Relaxed structures from a DFT study of a free-standing (111) film of 5 cation layers cut from polar orthorhombic (Pca21) Hf0.5Zr0.5O2; polar axis c, Hf and Zr in alternate planes, with 4 × (O added as a peroxide) on each face per 45 Å² cell

They can include metastable forms, forms that only their symmetry keeps from distorting, and reference structures, such as a clean host or a free molecule. Many lattices were held, and may come from another functional. Learned potentials proposed many of the starting structures, and made any amorphous part.

A film (10 Hf, 48 O and 10 Zr atoms), relaxed in r2SCAN+rVV10:
68
Lattice="7.1419 0 0 3.5415 6.3552 0 0 0 29.3" pbc="T T F"
O 8.532 5.174 7.05
O 4.548 6.093 6.992
O 5.997 5.965 7.192
O 7.59 2.847 7.316
O 5.709 0.043 7.434
O 3.307 2.429 7.668
Zr 3.252 4.611 8.027
Zr 1.787 1.223 8.358
O 7.051 2.213 8.53
Hf 4.979 1.733 8.636
O 5.164 3.89 8.602
Hf 7.124 4.552 8.603
O 3.587 0.234 9.255
O 9.035 4.028 9.411
O 3.855 6.051 9.5
O 6.261 0.433 9.946
O 1.689 1.527 10.519
O 4.552 2.181 10.536
O 6.986 4.482 10.734
Zr 3.469 0.503 11.438
Hf 8.786 3.404 11.509
Zr 5.293 3.704 11.673
O 3.349 4.533 11.672
Hf 7.216 0.275 11.771
O 6.972 2.296 12.217
O 5.465 5.778 12.329
O 5.179 0.162 12.386
O 2.883 2.099 12.69
O 8.186 4.105 13.419
O 5.146 3.474 13.634
O 7.24 0.265 13.892
Zr 7.064 2.496 14.414
O 3.381 0.173 14.535
Zr 8.913 5.709 14.488
Hf 5.242 5.409 14.636
Hf 3.574 2.274 14.682
O 3.37 4.32 15.177
O 5.436 1.447 15.258
O 1.62 2.16 15.368
O 6.477 4.087 15.663
O 8.693 5.492 16.531
O 4.697 6.085 16.467
O 3.635 2.281 16.846
Zr 3.447 4.497 17.371
Hf 5.256 1.055 17.517
Zr 1.814 1.392 17.537
O 6.964 2.176 17.482
Hf 7.126 4.302 17.649
O 6.959 6.345 18.139
O 8.978 3.474 18.286
O 5.145 4.134 18.339
O 10.086 6.136 18.562
O 4.724 1.704 19.386
O 1.712 1.148 19.603
O 7.151 4.388 19.734
Zr 3.627 0.179 20.37
O 3.345 4.272 20.385
Zr 5.28 3.37 20.526
Hf 3.733 6.293 20.511
Hf 8.729 3.299 20.6
O 6.915 2.022 20.82
O 5.514 5.446 21.303
O 8.997 6.344 21.363
O 3.015 1.914 21.53
O 8.296 5.136 21.773
O 7.067 2.955 21.934
O 4.286 2.424 22.043
O 4.643 6.094 22.308

A film (10 Hf, 48 O and 10 Zr atoms), relaxed in r2SCAN+rVV10:
68
Lattice="7.1419 0 0 3.5415 6.3552 0 0 0 29.5" pbc="T T F"
O 4.927 0.493 6.979
O 3.023 3.064 7.21
O 5.452 5.256 7.392
O 7.373 2.977 7.599
O 1.129 0.113 7.727
O 8.701 5.614 7.769
O 3.944 2.73 8.305
Zr 3.586 4.823 8.543
Zr 1.913 1.902 8.699
Hf 5.226 1.1 8.889
O 6.905 2.444 8.903
Hf 7.014 4.65 8.951
O 3.373 0.312 9.379
O 9.033 3.835 9.524
O 5.122 4.566 9.807
O 6.554 0.001 9.91
O 1.623 1.53 10.74
O 4.702 2.041 10.691
O 7.217 4.607 11.059
Zr 3.47 0.513 11.674
Hf 8.813 3.407 11.792
Zr 5.348 3.696 11.756
Hf 7.193 0.262 11.904
O 3.354 4.509 11.857
O 6.969 2.295 12.393
O 5.429 5.797 12.49
O 5.207 0.135 12.555
O 2.912 2.082 12.887
O 8.211 4.079 13.655
O 5.148 3.492 13.794
O 7.236 0.261 14.059
Zr 7.048 2.496 14.61
O 3.389 0.159 14.686
Zr 8.931 5.714 14.679
Hf 5.234 5.398 14.79
Hf 3.593 2.286 14.88
O 5.435 1.434 15.439
O 3.365 4.318 15.362
O 1.624 2.135 15.536
O 6.474 4.095 15.863
O 4.642 6.085 16.632
O 8.709 5.486 16.726
O 3.648 2.285 17.018
Zr 3.447 4.511 17.566
Hf 5.263 1.034 17.698
Zr 1.812 1.365 17.683
O 6.952 2.165 17.659
Hf 7.135 4.316 17.85
O 6.917 6.335 18.297
O 8.974 3.45 18.432
O 5.169 4.167 18.495
O 10.033 6.1 18.837
O 4.654 1.732 19.486
O 1.66 1.191 19.755
O 7.186 4.347 20.005
O 3.357 4.132 20.546
Zr 3.572 0.37 20.617
Hf 8.754 3.149 20.626
Zr 5.258 3.468 20.59
O 6.644 1.924 20.916
Hf 3.514 6.266 20.866
O 5.395 5.588 21.422
O 8.658 5.515 21.491
O 2.875 1.86 21.906
O 4.332 1.861 21.943
O 7.656 1.961 21.977
O 5.608 4.475 22.35
O 9.6 5.976 22.521

A film (10 Hf, 48 O and 10 Zr atoms), relaxed in r2SCAN+rVV10:
68
Lattice="7.1419 0 0 3.5415 6.3552 0 0 0 29.2" pbc="T T F"
O 2.989 3.073 6.994
O 9.593 6.233 7.103
O 5.52 5.214 7.216
O 7.378 2.962 7.414
O 8.166 5.944 7.363
O 1.303 0.102 7.589
O 3.936 2.681 8.049
Zr 3.612 4.836 8.327
Zr 1.896 1.919 8.531
Hf 5.219 1.077 8.692
O 6.886 2.45 8.718
Hf 7.014 4.645 8.789
O 3.382 0.309 9.319
O 9.036 3.888 9.292
O 5.125 4.558 9.621
O 10.046 6.327 9.731
O 4.777 2.018 10.506
O 1.594 1.573 10.564
O 7.208 4.569 10.906
Zr 3.474 0.509 11.505
Hf 8.809 3.422 11.64
Zr 5.337 3.69 11.583
Hf 7.172 0.259 11.72
O 3.359 4.501 11.654
O 6.968 2.279 12.264
O 5.414 5.818 12.29
O 5.206 0.1 12.384
O 2.952 2.097 12.701
O 8.252 4.06 13.508
O 5.139 3.537 13.626
O 7.223 0.215 13.895
Zr 7.048 2.478 14.438
O 3.39 0.143 14.462
Zr 8.913 5.729 14.53
Hf 5.236 5.411 14.618
Hf 3.574 2.268 14.703
O 5.416 1.459 15.203
O 3.348 4.295 15.243
O 1.62 2.057 15.351
O 6.523 4.1 15.675
O 4.727 6.04 16.506
O 8.699 5.624 16.6
O 3.651 2.159 16.875
O 6.906 2.107 17.438
Zr 3.454 4.502 17.363
Zr 1.764 1.39 17.58
Hf 7.128 4.265 17.646
Hf 5.215 1.056 17.653
O 8.969 3.478 17.924
O 5.14 3.953 18.349
O 6.859 6.23 18.318
O 10.142 6.085 18.725
O 1.429 1.451 19.628
O 4.653 1.569 19.572
O 7.29 4.029 19.775
Zr 5.294 3.398 20.396
O 3.17 4.202 20.352
Zr 7.201 6.224 20.478
Hf 0.165 0.063 20.636
O 5.367 5.403 20.879
Hf 8.645 2.968 21.136
O 6.428 1.93 21.294
O 8.992 6.165 21.644
O 3.516 3.663 21.703
O 2.809 1.219 21.837
O 8.204 4.974 21.934
O 1.405 1.169 22.206
O 6.768 3.064 22.152

A film (10 Hf, 48 O and 10 Zr atoms), relaxed in r2SCAN+rVV10:
68
Lattice="7.1419 0 0 3.5415 6.3552 0 0 0 29.1" pbc="T T F"
O 2.783 3.065 7.016
O 5.585 0.047 7.087
O 8.404 5.143 7.137
O 3.731 1.981 7.249
O 4.526 6.345 7.213
O 5.952 6.058 7.263
Zr 3.142 4.958 8.148
O 7.138 2.508 8.158
Zr 1.939 1.528 8.292
O 5.002 3.832 8.272
Hf 5.348 1.591 8.604
Hf 7.038 4.59 8.656
O 3.763 0.239 9.245
O 9.062 3.824 9.361
O 4.973 4.762 9.423
O 6.493 0.167 9.589
O 1.663 1.424 10.389
O 4.687 2.227 10.384
O 7.107 4.48 10.745
Zr 3.518 0.483 11.322
Hf 8.829 3.356 11.445
Hf 7.197 0.267 11.567
Zr 5.312 3.73 11.584
O 3.354 4.545 11.572
O 7.002 2.269 12.124
O 5.225 0.151 12.241
O 5.453 5.811 12.164
O 2.981 2.102 12.549
O 8.254 4.075 13.341
O 5.165 3.528 13.556
O 7.254 0.218 13.771
Zr 7.089 2.475 14.31
O 3.414 0.147 14.351
Zr 8.94 5.718 14.382
Hf 5.261 5.434 14.528
Hf 3.596 2.255 14.571
O 5.445 1.457 15.074
O 3.367 4.293 15.115
O 1.648 2.054 15.228
O 6.559 4.101 15.552
O 4.748 6.044 16.395
O 8.726 5.62 16.464
O 3.674 2.161 16.747
Zr 3.469 4.497 17.233
O 6.932 2.104 17.316
Hf 5.24 1.051 17.516
Zr 1.793 1.395 17.469
Hf 7.149 4.263 17.522
O 8.99 3.477 17.807
O 5.159 3.955 18.22
O 6.882 6.229 18.189
O 10.156 6.082 18.6
O 4.671 1.568 19.439
O 1.451 1.448 19.508
O 7.307 4.028 19.652
O 3.184 4.2 20.227
Zr 5.309 3.396 20.265
Zr 7.219 6.225 20.352
Hf 0.179 0.06 20.51
O 5.383 5.402 20.747
Hf 8.659 2.968 21.016
O 6.446 1.929 21.163
O 9.008 6.164 21.522
O 3.533 3.661 21.576
O 2.825 1.216 21.715
O 8.218 4.975 21.812
O 6.781 3.061 22.027
O 1.421 1.166 22.084
